DFT-r2SCAN run on CoSi2 (space group Fm-3m, cubic), fluorite structure, [100] tension at a constant hydrostatic pressure of 8 GPa, other stress components relaxed, stress and strain relative to the hydrostatic state (remark: run without spin, though a magnetic state lies lower at the highest stress; past the first instability in r2SCAN) finished: relative change in volume ΔV/V0 under 60% tensile strain = 26.9 %, relative change in volume ΔV/V0 under 62.5% tensile strain = 28.4 %, relative change in volume ΔV/V0 under 65% tensile strain = 30.1 %, relative change in volume ΔV/V0 under 67.5% tensile strain = 31.6 %, relative change in volume ΔV/V0 under 70% tensile strain = 33.3 %
HSE06 on r2SCAN geometries run on amorphous InGaZnO4, O atom (bonded to 3 Ga; 3.01 Å from the defect) at interstitial H (charge -1; as H on metal; nearest metals Zn at 1.6 Å, In at 1.9 Å, Zn at 2.6 Å, Ga at 3.0 Å and In at 3.3 Å) (remark: such values missed their lab check; a learned potential made the glass; usually not the lowest form at this charge) finished: C_Q (e²qQ/h) of ¹⁷O = 5.34 MHz